At the r2SCAN meta-GGA level, Er$_2$Fe$_{12}$P$_7$ (erbium iron phosphide) (space group Pm) (remark: metallic, and in good metals electrons carry most of the heat) shows a bulk-to-shear modulus ratio of 1.55, a longitudinal wave velocity of 5.46 km s⁻¹, a transverse sound velocity of 3.22 km s⁻¹, a Debye velocity of 3.56 km s⁻¹, a Debye temperature θ$_D$ of 455 K and a minimum lattice thermal conductivity of 1.2 W/m-K.
At the r2SCAN+rVV10 level, C$_8$H$_9$NS (space group P2$_1$/c) shows a bulk-to-shear modulus ratio of 2.15, a longitudinal wave velocity of 3.86 km s⁻¹, a transverse sound velocity of 2.07 km s⁻¹, a Debye velocity of 2.31 km s⁻¹, a Debye temperature θ$_D$ of 324 K and a minimum lattice thermal conductivity of 0.98 W/m-K.
At the r2SCAN+U level, Fe2V4O13 (space group P21/c) shows a bulk-to-shear modulus ratio of 1.36, a longitudinal wave velocity of 5.08 km s⁻¹, a transverse sound velocity of 3.10 km s⁻¹, a Debye velocity of 3.42 km s⁻¹, a Debye temperature θ$_D$ of 415 K and a minimum lattice thermal conductivity of 1.0 W/m-K.
At the r2SCAN meta-GGA level, La$_5$AuAl$_{19}$ intermetallic (space group I4mm) (remark: metallic, and in good metals electrons carry most of the heat) shows a bulk-to-shear modulus ratio of 2.26, a longitudinal wave velocity of 5.26 km s⁻¹, a transverse sound velocity of 2.78 km s⁻¹, a Debye velocity of 3.10 km s⁻¹, a Debye temperature θ$_D$ of 334 K and a minimum lattice thermal conductivity of 0.79 W/m-K.
At the r2SCAN+rVV10 level, disulfur dichloride (space group Fdd2) shows a bulk-to-shear modulus ratio of 1.83, a longitudinal wave velocity of 2.84 km s⁻¹, a transverse sound velocity of 1.60 km s⁻¹, a Debye velocity of 1.78 km s⁻¹, a Debye temperature θ$_D$ of 178 K and a minimum lattice thermal conductivity of 0.38 W/m-K.
At the r2SCAN meta-GGA level, LiLa2RuO6 (space group P21/c) shows a bulk-to-shear modulus ratio of 1.78, a longitudinal wave velocity of 5.32 km s⁻¹, a transverse sound velocity of 3.01 km s⁻¹, a Debye velocity of 3.35 km s⁻¹, a Debye temperature θ$_D$ of 433 K and a minimum lattice thermal conductivity of 1.2 W/m-K.
At the r2SCAN meta-GGA level, ZrNb4Mo (space group C2/m) (remark: metallic, and in good metals electrons carry most of the heat) shows a bulk-to-shear modulus ratio of 5.22, a longitudinal wave velocity of 4.94 km s⁻¹, a transverse sound velocity of 1.93 km s⁻¹, a Debye velocity of 2.19 km s⁻¹, a Debye temperature θ$_D$ of 247 K and a minimum lattice thermal conductivity of 0.71 W/m-K.
At the r2SCAN+rVV10 level, C$_9$H$_9$N$_5$O$_3$ (space group Cc) shows a bulk-to-shear modulus ratio of 4.33, a longitudinal wave velocity of 3.78 km s⁻¹, a transverse sound velocity of 1.59 km s⁻¹, a Debye velocity of 1.80 km s⁻¹, a Debye temperature θ$_D$ of 251 K and a minimum lattice thermal conductivity of 0.85 W/m-K.
At the r2SCAN meta-GGA level, TiMnCo2Ir2In2 (space group P-4m2) (remark: metallic, and in good metals electrons carry most of the heat) shows a bulk-to-shear modulus ratio of 2.54, a longitudinal wave velocity of 4.75 km s⁻¹, a transverse sound velocity of 2.41 km s⁻¹, a Debye velocity of 2.70 km s⁻¹, a Debye temperature θ$_D$ of 327 K and a minimum lattice thermal conductivity of 0.88 W/m-K.
At the r2SCAN meta-GGA level, CuGa$_4$Al intermetallic (space group I4/mcm) (remark: metallic, and in good metals electrons carry most of the heat) shows a bulk-to-shear modulus ratio of 2.35, a longitudinal wave velocity of 4.51 km s⁻¹, a transverse sound velocity of 2.35 km s⁻¹, a Debye velocity of 2.63 km s⁻¹, a Debye temperature θ$_D$ of 308 K and a minimum lattice thermal conductivity of 0.79 W/m-K.
At the r2SCAN meta-GGA level, BaSrCa$_2$Pd intermetallic (space group P4/mmm) (remark: metallic, and in good metals electrons carry most of the heat) shows a bulk-to-shear modulus ratio of 1.91, a longitudinal wave velocity of 3.38 km s⁻¹, a transverse sound velocity of 1.88 km s⁻¹, a Debye velocity of 2.09 km s⁻¹, a Debye temperature θ$_D$ of 180 K and a minimum lattice thermal conductivity of 0.33 W/m-K.
According to r2SCAN meta-GGA, Zr$_2$IrAl intermetallic (space group P2$_1$/m) (remark: metallic, and in good metals electrons carry most of the heat) has a bulk-to-shear modulus ratio of 2.93, a longitudinal wave velocity of 4.65 km s⁻¹, a transverse sound velocity of 2.25 km s⁻¹, a Debye velocity of 2.53 km s⁻¹, a Debye temperature θ$_D$ of 282 K and a minimum lattice thermal conductivity of 0.71 W/m-K.
At the r2SCAN+rVV10 level, AgAlSTe (space group Cc) shows a bulk-to-shear modulus ratio of 3.23, a longitudinal wave velocity of 4.14 km s⁻¹, a transverse sound velocity of 1.94 km s⁻¹, a Debye velocity of 2.18 km s⁻¹, a Debye temperature θ$_D$ of 221 K and a minimum lattice thermal conductivity of 0.52 W/m-K.
At the r2SCAN meta-GGA level, ScPd7Ga2 (space group I4/mmm) (remark: metallic, and in good metals electrons carry most of the heat) shows a bulk-to-shear modulus ratio of 3.09, a longitudinal wave velocity of 4.75 km s⁻¹, a transverse sound velocity of 2.26 km s⁻¹, a Debye velocity of 2.54 km s⁻¹, a Debye temperature θ$_D$ of 300 K and a minimum lattice thermal conductivity of 0.81 W/m-K.
According to r2SCAN+rVV10, brushite CaHPO$_4$·2H$_2$O has a bulk-to-shear modulus ratio of 2.46, a longitudinal wave velocity of 6.00 km s⁻¹, a transverse sound velocity of 3.08 km s⁻¹, a Debye velocity of 3.45 km s⁻¹, a Debye temperature θ$_D$ of 491 K and a minimum lattice thermal conductivity of 1.5 W/m-K.
According to r2SCAN+rVV10, Y6WTe2 (space group P-62m) (remark: metallic, and in good metals electrons carry most of the heat) has a bulk-to-shear modulus ratio of 1.74, a longitudinal wave velocity of 4.03 km s⁻¹, a transverse sound velocity of 2.30 km s⁻¹, a Debye velocity of 2.56 km s⁻¹, a Debye temperature θ$_D$ of 252 K and a minimum lattice thermal conductivity of 0.52 W/m-K.